| Compound | Space group | System | Method | Remark | Result |
|---|---|---|---|---|---|
| hydroxylated wz-ZnO(0001) (5.6 μ-OH nm⁻²) | - | N atom (in C6H18N3Sn; bonded to 2 C and Sn, and to Zn of the surface; one of 2 alike) of the adsorbed product of the step O-H* + Sn(NMe2)4 → O-Sn(NMe2)3* + HNMe2, θ = 0.92 nm⁻² | r2SCAN ΔSCF on r2SCAN+rVV10 geometries | not checked against measurements; the slab has an unscreened polarization field; the product may have lower forms | core-level N 1s binding-energy shift (relative to N bonded to 2 C and Sn in gaseous Sn(NMe2)4) -2.27 eV; initial-state part of the N 1s shift (relative to N bonded to 2 C and Sn in gaseous Sn(NMe2)4) -0.96 eV; final-state (screening) part of the N 1s shift (relative to N bonded to 2 C and Sn in gaseous Sn(NMe2)4) -1.31 eV |
| pristine (0001) facet of α-phase Al2O3 | - | N atom (in C9H24HfN3; bonded to 2 C and Hf, and to Al of the surface; one of 2 alike) of the adsorbed product of the step Hf(NEtMe)4 → Hf(NEtMe)3* + NEtMe*, θ = 0.73 nm⁻² | HSE06 ΔSCF on r2SCAN+rVV10 geometries | not checked against measurements; the product may have lower forms | core-level N 1s binding-energy shift (relative to N bonded to 2 C and Hf in gaseous Hf(NEtMe)4) 0.81 eV |
| clean surface of InGaZnO4 in the amorphous phase | - | N atom (in C6H15InN; bonded to 3 C and In) of reacted (3-dimethylaminopropyl)dimethylindium (split into C6H15InN (on O) and CH3 (on In)), θ = 0.86 nm⁻² | r2SCAN ΔSCF on r2SCAN+rVV10 geometries | not checked against measurements; one small patch, and a learned potential made the glass; other products may be lower | core-level N 1s binding-energy shift (relative to N bonded to 3 C and In in gaseous InMe2(dmp)) 0.28 eV; initial-state part of the N 1s shift (relative to N bonded to 3 C and In in gaseous InMe2(dmp)) 1.31 eV; final-state (screening) part of the N 1s shift (relative to N bonded to 3 C and In in gaseous InMe2(dmp)) -1.03 eV |
| β-Si3N4 | - | C-H pair (C_Si–H_i), charge -1, atom: N with 2 Si at 1.62 Å, 1.8 Å from the defect | HSE06 ΔSCF on r2SCAN geometries | such values missed their lab check | core-level N 1s binding-energy shift (relative to the same site in the perfect crystal) -3.17 eV; core-level N 1s binding-energy shift (relative to the mean over N's sites in the perfect crystal) -3.47 eV |
| a-Al2O3 between two TiN(001) contacts (5.2 extra O/nm²) | - | N atom (bonded to 6 Ti at 1.97 to 2.55 Å; 2.2 Å from the defect's centre; 1.9 Å into the electrode from the electrode's outer plane) at interstitial O (3.2 Å into the electrode from the electrode's outer plane) in a stack | LAK ΔSCF on r2SCAN geometries | atoms' shifts narrowly missed their lab check; one small model of the interface; the stack has a lower, rebuilt form | core-level N 1s binding-energy shift (relative to the same atom without the defect) -0.77 eV |
| α-cristobalite SiO2(101) surface with 4.9 single silanol groups per nm² | - | N atom (in a molecule with no bond to the surface; bonded to 2 C and Sn) of intact adsorbed Sn(NMe2)4, θ = 0.61 nm⁻² | r2SCAN ΔSCF on r2SCAN+rVV10 geometries | not checked against measurements | core-level N 1s binding-energy shift (relative to N bonded to 2 C and Sn in gaseous Sn(NMe2)4) 0.88 eV; initial-state part of the N 1s shift (relative to N bonded to 2 C and Sn in gaseous Sn(NMe2)4) 1.43 eV; final-state (screening) part of the N 1s shift (relative to N bonded to 2 C and Sn in gaseous Sn(NMe2)4) -0.55 eV |
| TiN(111)–orthorhombic Hf0.5Zr0.5O2–TiN(111) sandwich structure with its oxygen content raised by 5.6 atoms/nm² | - | N atom (bonded to 1 Al at 2.04 Å and 5 Ti at 2.07 to 2.23 Å; bonded to the added Al; 1.0 Å into the electrode from the electrode's outer plane that the polarization points towards) at Al on Ti's site (in the electrode's outer plane that the polarization points towards) in a stack | PBEsol ΔSCF on r2SCAN geometries | atoms' shifts narrowly missed their lab check; one small model of the interface; the oxide has a head-to-head domain wall | core-level N 1s binding-energy shift (relative to the same atom without the defect) -0.25 eV; initial-state part of the N 1s shift (relative to the same atom without the defect) -0.31 eV; final-state (screening) part of the N 1s shift (relative to the same atom without the defect) 0.06 eV |
| SiO2 on the polar faces of GaN | - | N atom (bonded to 4 Ga at 1.89 to 2.05 Å; 4.7 Å from the defect's centre; 1.2 Å into the GaN from the interface at the N face (000-1) of GaN) at an N vacancy (charge +3; 5.9 Å into the GaN from the interface at the N face (000-1) of GaN) in a stack | r2SCAN ΔSCF on HSE06 geometries | atoms' shifts narrowly missed their lab check; one small model of the interface; not converged with the cell's size | core-level N 1s binding-energy shift (relative to the same atom without the defect) 0.52 eV |
| bare Al(111) | - | N atom (in C2H6N; bonded to 2 C, and to 2 Al of the surface) of the adsorbed product of the step SiMe3* → SiMe2* + Me* (earlier: SiMe3(NMe2) dissociates at its bond to NMe2), coverage 0.91 per nm² | RPBE ΔSCF on r2SCAN+rVV10 geometries | not checked against measurements; the product may have lower forms | core-level N 1s binding-energy shift (relative to N bonded to 2 C and Si in gaseous SiMe3(NMe2), after adding the adsorbate-free surface's work function) -0.88 eV |
| hydroxylated (001) face of anatase-phase TiO2 bearing 4.7 terminal OH groups per square nanometer | - | N atom (in C6H19N2Si, which has no bond to the surface; bonded to 2 C and Si) of reacted SiMe2(NMe2)2 (turned into C6H19N2Si (with H from the slab, with no bond to the surface)), θ = 0.78 nm⁻² | PBEsol ΔSCF on r2SCAN+rVV10 geometries | not checked against measurements; the real surface's full reconstruction is left out; other products may be lower | core-level N 1s binding-energy shift (relative to N bonded to 2 C and Si in gaseous SiMe2(NMe2)2) 0.93 eV |
| slab of GaN with Si3N4-covered polar faces | - | N atom (bonded to 3 Si at 1.81 to 1.83 Å; 4.4 Å from the defect's centre; 2.0 Å into the amorphous Si3N4 from the interface at the N face (000-1) of GaN) at an N vacancy (charge +1; 5.5 Å into the amorphous Si3N4 from the interface at the Ga face (0001) of GaN) in a stack | HSE06 ΔSCF | atoms' shifts narrowly missed their lab check; one small model of the interface; includes this model's interface dipole | core-level N 1s binding-energy shift (relative to the mean line inside the GaN without the defect) 1.06 eV |
| (2×2) phase of fcc-site O on Ir(111) at 1/4 ML coverage | - | N atom (bonded to N and C) of intact adsorbed benzotriazole, θ = 0.98 nm⁻² | RPBE ΔSCF on r2SCAN+rVV10 geometries | not checked against measurements | core-level N 1s binding-energy shift (relative to N bonded to N and C in gaseous benzotriazole, after adding the adsorbate-free surface's work function) -0.87 eV |
| baddeleyite (ZrO2) | - | N-Si pair (N_O–Si_Zr), charge +3, on the O site with 3 Zr at 2.05 to 2.16 Å, atom: N with 2 O at 1.41 to 1.45 Å, 1 Si at 1.82 Å and 1 Zr at 2.57 Å, part of the defect | PBEsol ΔSCF on r2SCAN geometries | such values missed their lab check | core-level N 1s binding-energy shift (relative to N on O's site at charge -1) 6.36 eV |
| unpassivated silicon (100) in the p(2×2) tilted-dimer structure | - | N atom (bonded to H and 2 C, and to Si of the surface) of intact adsorbed HNEtMe, θ = 0.85 nm⁻² | r2SCAN ΔSCF on r2SCAN+rVV10 geometries | not checked against measurements | core-level N 1s binding-energy shift (relative to N bonded to H and 2 C in gaseous HNEtMe) 1.56 eV; initial-state part of the N 1s shift (relative to N bonded to H and 2 C in gaseous HNEtMe) 4.04 eV; final-state (screening) part of the N 1s shift (relative to N bonded to H and 2 C in gaseous HNEtMe) -2.48 eV |
| slab of Al0.25Ga0.75N with Si3N4-covered polar faces | - | N atom (bonded to 2 Al at 1.89 to 1.92 Å and 2 Ga at 1.94 to 1.96 Å; 1.9 Å from the defect's centre; 1.3 Å into the Al0.25Ga0.75N from the interface at the metal face (0001) of Al0.25Ga0.75N) at an Al dangling bond (backed by three N) (charge 0; spin moment 1 μB; 0.7 Å into the Al0.25Ga0.75N from the interface at the metal face (0001) of Al0.25Ga0.75N) in a stack | r2SCAN ΔSCF on HSE06 geometries | atoms' shifts narrowly missed their lab check; one small model of the interface; the mean of any spin-split line | core-level N 1s binding-energy shift (relative to the mean line inside the Al0.25Ga0.75N without the defect) -0.17 eV |
| wurtzite GaN | P63mc | Si on Ga's site next to interstitial H, charge 0, atom: N with 1 Si at 1.82 Å and 3 Ga at 1.95 to 2.02 Å, 1.8 Å from the defect | HSE06 ΔSCF on r2SCAN geometries | such values missed their lab check | core-level N 1s binding-energy shift (relative to the perfect crystal) 0.07 eV |
| bare NiSi(010), in the setting Pnma, whose b is the shortest axis | - | N atom (bonded to H, C and N, and to Ni of the surface) of intact adsorbed benzotriazole, coverage 0.89 per nm² | r2SCAN ΔSCF on r2SCAN+rVV10 geometries | not checked against measurements; the thin slab distorts; the surface is metastable, as it has a lower form | core-level N 1s binding-energy shift (relative to N bonded to H, C and N in gaseous benzotriazole, after adding the adsorbate-free surface's work function) -1.81 eV; initial-state part of the N 1s shift (relative to N bonded to H, C and N in gaseous benzotriazole, after adding the adsorbate-free surface's work function) 0.91 eV; final-state (screening) part of the N 1s shift (relative to N bonded to H, C and N in gaseous benzotriazole, after adding the adsorbate-free surface's work function) -2.72 eV |
| bare Cu(111) | - | N atom (in C6H15InN; bonded to 3 C, and to Cu of the surface) of reacted (3-dimethylaminopropyl)dimethylindium (split into C6H15InN (on Cu) and CH3 (on Cu)), coverage 1.14 per nm² | r2SCAN ΔSCF on r2SCAN+rVV10 geometries | not checked against measurements; other products may be lower | core-level N 1s binding-energy shift (relative to N bonded to 3 C and In in gaseous InMe2(dmp), after adding the adsorbate-free surface's work function) -0.81 eV; initial-state part of the N 1s shift (relative to N bonded to 3 C and In in gaseous InMe2(dmp), after adding the adsorbate-free surface's work function) 1.21 eV; final-state (screening) part of the N 1s shift (relative to N bonded to 3 C and In in gaseous InMe2(dmp), after adding the adsorbate-free surface's work function) -2.02 eV |
| (0001) GaN capped with Al2O3 | - | N atom (bonded to 3 Ga at 1.94 to 1.98 Å and 1 Al at 1.99 Å; 2.4 Å from the defect's centre; 0.7 Å into the GaN from the interface at the N face (000-1) of GaN) at interstitial H (charge -1; 2.2 Å into the GaN from the interface at the N face (000-1) of GaN) in a stack | r2SCAN ΔSCF on HSE06 geometries | atoms' shifts narrowly missed their lab check; one small model of the interface; the glass has partly ordered | core-level N 1s binding-energy shift (relative to the same atom without the defect) -0.69 eV |
| clean NiAl(110) | - | N atom (bonded to 2 C and Zr; one of 2 alike) of intact adsorbed Zr(NMe2)4, θ = 1.08 nm⁻² | PBEsol ΔSCF on r2SCAN+rVV10 geometries | not checked against measurements; the hole is probably overscreened in this small cell | core-level N 1s binding-energy shift (relative to N bonded to 2 C and Zr in gaseous Zr(NMe2)4, after adding the adsorbate-free surface's work function) 0.05 eV |
| bare RuAl(110) | - | N atom (bonded to 2 H, and to 2 Ru of the surface) of intact adsorbed NH2, coverage 1.00 per nm² | r2SCAN ΔSCF on r2SCAN+rVV10 geometries | not checked against measurements | core-level N 1s binding-energy shift (relative to N bonded to 3 H in gaseous NH3, after adding the adsorbate-free surface's work function) -2.40 eV; initial-state part of the N 1s shift (relative to N bonded to 3 H in gaseous NH3, after adding the adsorbate-free surface's work function) 2.17 eV; final-state (screening) part of the N 1s shift (relative to N bonded to 3 H in gaseous NH3, after adding the adsorbate-free surface's work function) -4.57 eV |
| SiO2/Si3N4 interface | - | N atom (bonded to 2 Si at 1.62 Å with an angle of 128°; 3.5 Å from the defect's centre; 3.7 Å into the amorphous Si3N4 from the interface) at an N vacancy (charge -1; 5.8 Å into the amorphous Si3N4 from the interface) in a stack | r2SCAN ΔSCF on HSE06 geometries | atoms' shifts narrowly missed their lab check; one small model of the interface | core-level N 1s binding-energy shift (relative to the mean line inside the amorphous Si3N4 without the defect) -2.76 eV |
| clean CoSi2(111) with the surface stacking sequence Si/Co/Si | - | N atom (bonded to 2 C and Ta; N-C 1.46 Å, N-Ta 2.04 Å; one of 3 alike) of intact adsorbed Ta(NMe2)5, θ = 0.91 nm⁻² | r2SCAN ΔSCF on r2SCAN+rVV10 geometries | not checked against measurements; at best metastable, as a reacted form is lower; the hole is probably overscreened in this small cell | core-level N 1s binding-energy shift (relative to N bonded to 2 C and Ta in gaseous Ta(NMe2)5, 1.44, 1.45 and 2.03 Å from its heavy neighbours, after adding the adsorbate-free surface's work function) 0.70 eV; final-state (screening) part of the N 1s shift (relative to N bonded to 2 C and Ta in gaseous Ta(NMe2)5, 1.44, 1.45 and 2.03 Å from its heavy neighbours, after adding the adsorbate-free surface's work function) -1.63 eV |
| O/TiN(111) (1 ML in bulk-continuation N sites, 1/3 of the O present as OH) | - | N atom (bonded to O, and to 3 Ti of the surface) of intact adsorbed NO, θ = 1.08 nm⁻² | PBEsol ΔSCF on r2SCAN+rVV10 geometries | not checked against measurements; an idealized termination; a bond of the surface opens | core-level N 1s binding-energy shift (relative to N bonded to 3 H in gaseous NH3, after adding the adsorbate-free surface's work function) -4.19 eV |